| Formula | Symmetry | System | Theory | Remark | Result |
|---|---|---|---|---|---|
| freestanding monolayer h-BN with Cr substituted at the N site | - | - | r²SCAN+rVV10 | - | most stable charge with Fermi level in mid gap 0.00 e |
| isolated neutral Ga–Pt atom pair | - | lowest state found, head-on (180° c.m. scattering), c.m. energies | scalar-relativistic PBE0 | not checked against measurements | distance of closest approach (at 300 eV) 0.898 Å; distance of closest approach (at 1000 eV) 0.668 Å; distance of closest approach (at 3000 eV) 0.4943 Å |
| CH₃C(C)CH₂(a) → CH₃C(C)CH(a) + H(a) on the Ru(10-11) facet | - | - | rev-vdW-DF2 | - | C-H distance in the transition state (breaking bond) 1.56 Å; magnitude of the transition state's imaginary frequency (rigid slab) 911 cm-1; net Bader charge on the adsorbate in the transition state -0.82 e; zero-point correction to the forward barrier -0.13 eV |
| a-InGaZnO₄ (cooling rate 270 K/ps) | - | O atom (bonded to 1 In, 1 Ga and 1 Zn at 1.82 to 2.06 Å), melt-quench model no. 3, without defects | HSE06 on r²SCAN geometries | such values missed their lab check; a learned potential made the glass | quadrupole coupling C_Q of ¹⁷O -5.06 MHz |
| Rh_6 cluster on monolayer WS₂ | - | adsorption only, no surface reaction | HSE06+D3(BJ)//r²SCAN+rVV10 | the same calculation in r2SCAN+rVV10 missed its lab check; the flat form isn't level | energy of the heaped or upright form less the flat-lying form -0.50 eV |
| polar o-HfO₂ co-doped on the cation sublattice with La (6.25%) and Nb (6.25%) | - | biaxially strained (0%) (001) film, one Hf₂₈La₂Nb₂O₆₄ special quasi-random supercell, monodomain state, direction 1 the long axis and direction 3 the polar axis, with P measured from fluorite | r2SCAN | not checked against measurements | piezoelectric constant d33,f of a clamped film (along its normal) -4.00 pm/V |
| adsorbed NH₂NH on Rh(111) | - | - | r²SCAN+rVV10//rev-vdW-DF2 | the same calculation in rev-vdW-DF2 missed its lab check; the slab's lower magnetic state isn't used | formation energy (against NH3(g) and H2(g)) 0.42 eV |
| amorphous indium gallium zinc oxide with an atomic ratio of In:Ga:Zn = 2:1:1 | - | O atom (bonded to 2 In and 1 Zn; 3.71 Å from the defect) at an O vacancy holding one H (charge -1; as H on metal; the missing O was bonded to 3 In and 1 Zn; nearest metals Zn at 1.8 Å, In at 2.2 Å, In at 2.7 Å, In at 2.8 Å and In at 3.4 Å) | r2SCAN | not checked against measurements; a learned potential made the glass; it may ionize in a larger cell; metals trap two of the electrons, and in HSE06 such forms are almost never as stable as charge +1; without the cell's charged background, about 0.2 eV higher per unit of positive charge; with the core hole its sign may differ | initial-state O 1s binding-energy shift (relative to its element's mean in the defect-free film) -0.02 eV; initial-state O 1s binding-energy shift (relative to the same atom without the defect) 0.24 eV |
| alpha-quartz SiO₂ | P3₂21, no. 154 | F replacing O neighboring a vacant Si site, minimum-energy configuration at every charge state | DD-r²SCAN | not checked against measurements | transition level above valence band (0/-1) 5.59 eV |
| aqueous cleavage of the Si-O bond of SiH2(OH)-OSiH3 (a cluster model of hydrogen silsesquioxane) by acid hydrolysis with H3O⁺ | - | 3 additional explicit water molecules, 1 M etchant, associative mechanism | LC-ωPBE-D3(BJ)/SMD//B3LYP-D4 | this method missed its lab check; the change with temperature is unreliable; probably too high, as the hydronium must stay beside the bond | log10 of the Eyring rate per bond in s⁻¹ (80 °C, 1 mol/L of etchant) -0.5; log10 of the Eyring rate per bond in s⁻¹ (160 °C, 1 mol/L of etchant) 0.2 |
| amorphous In-Zn oxide (In:Zn = 1:1) | - | O atom (bonded to 1 In and 3 Zn; 3.31 Å from the defect) at interstitial H (charge -1; as a hydroxyl; nearest metals Zn at 2.5 Å, In at 2.6 Å, In at 2.7 Å, Zn at 2.8 Å and In at 2.8 Å) | HSE06 on r²SCAN geometries | such values missed their lab check; a learned potential made the glass; it may ionize in a larger cell; metals trap two of the electrons, and in HSE06 such forms are almost never as stable as charge +1; includes a lasting rearrangement of the glass; the sign means little, as η is near 1 | quadrupole coupling C_Q of ¹⁷O 2.45 MHz |
| amorphous HfO2 with 6.7 OH per nm² | - | reaction O-H* + HfCp(NMe2)3 → O-Hf(C5H5)(NMe2)2* + HNMe2 (HfCp(NMe2)3 = (cyclopentadienyl)tris(dimethylamido)hafnium) at a full inhibitor layer of acetylacetone (enol) (bound by Hacac + OH* → C5H7O2* + H2O; 3.3 per nm²), less one molecule per cell,, 1.19 nm² cell, gas at 10 Pa | transition-state theory on optB88-vdW//r²SCAN+rVV10 | not checked against measurements; a surface atom is drawn up, over an unknown barrier; an unconfirmed saddle; one patch of a glass that a learned potential made; with estimated vibrations | Arrhenius activation energy of the reaction from the adsorbed state (250 °C) 1.34 eV; log10 of the rate constant of the reaction from the adsorbed state in s⁻¹ (250 °C) -2.3; log10 of the reverse rate constant in s⁻¹ (250 °C) 11.0; log10 of the reaction probability per collision (250 °C) -13.2 |